DFT results

| compound | system | functional | remark | result |
|---|---|---|---|---|
| substrate-free Hf0.5Zr0.5O2 film with a thickness of 6 cation layers, cut parallel to the (100) plane of the polar Pca21 crystal | polar axis c, Hf and Zr in alternate planes, at +1.5% biaxial strain, bare | one-shot HSE06 on r2SCAN+rVV10 orbitals and geometries | not checked against measurements; it may have no barrier to the lower form; only metastable; the k-mesh can miss a band edge | surface ionization energy at the positive end of the polarization 8.03 eV; ionization energy of the negative polar surface 8.20 eV; electron affinity χ of the positively poled surface 2.95 eV; electron affinity of the negative polar surface 3.13 eV; calculated bandgap energy (counting any surface states) 5.1 eV |
| a free-standing (101) film of 12 cation layers cut from polar orthorhombic (Pca21) HfO2 | polar axis c, with 1 × (OH⁻ added on the positive face and H⁺ added on the negative face) per 36 Å² cell | one-shot HSE06 on r2SCAN+rVV10 orbitals and geometries | not checked against measurements; sensitive to the arrangement of H; the k-mesh can miss a band edge | surface ionization energy at the positive end of the polarization 7.06 eV; ionization energy of the negative polar surface 6.66 eV; electron affinity χ of the positively poled surface 1.79 eV; electron affinity of the negative polar surface 1.39 eV; calculated bandgap energy (counting any surface states) 5.3 eV |
| free-standing (110) slab of monoclinic (P21/c) ZrO2 with 8 cation layers | at +1.5% biaxial strain, bare | HSE06 on r2SCAN+rVV10 geometries | this method missed its lab check; the k-mesh can miss a band edge | IP (bulk VBM, average of both sides) 6.70 eV |
| freestanding MgO thin film with (100) surfaces and 4 cation layers derived from the Fm-3m rocksalt structure | bare | r2SCAN+rVV10 | the same calculation in HSE06 missed its lab check; the k-mesh can miss a band edge | IP (bulk VBM, average of both sides) 5.46 eV |
| freestanding anatase (I41/amd) TiO2 (100) slab with 8 cation layers | 2×1 cell, with 7 HF taken up on each face per 72 Å² cell | r2SCAN+rVV10 | the same calculation in HSE06 missed its lab check; some molecules are loosely bound and turn easily; sensitive to the arrangement of H; the k-mesh can miss a band edge | IP (bulk VBM, average of both sides) 8.47 eV |
| free-standing (001) slab of monoclinic (P21/c) HfO2 with 6 cation layers | 2×1 cell, bare, doped with 1 Si for Hf per 53 Å² cell, dopants in the second cation layer | one-shot HSE06 on r2SCAN+rVV10 orbitals and geometries | not checked against measurements; the k-mesh can miss a band edge | ionization energy (IE) on the side nearer the dopant atoms 7.95 eV; ionisation energy of the far face 8.18 eV; electron affinity χ on the dopant side 2.54 eV; EA (far face) 2.77 eV; calculated bandgap energy (counting any surface states) 5.4 eV |
| free-standing (0001) film of 4 cation layers cut from hexagonal (P-3m1) La2O3 | indexed on a 3.9 × 3.9 × 6.1 Å cell, at +2% biaxial strain, bare | HSE06 on r2SCAN+rVV10 geometries | this method missed its lab check; the k-mesh can miss a band edge | IP (bulk VBM, average of both sides) 5.91 eV |
| (11-20) slab in vacuum with 16 cation layers cleaved from bulk wurtzite AlN (space group P6_3mc) | bare | one-shot HSE06 on r2SCAN+rVV10 orbitals and geometries | this method missed its lab check; the k-mesh can miss a band edge | IP (bulk VBM, average of both sides) 6.79 eV |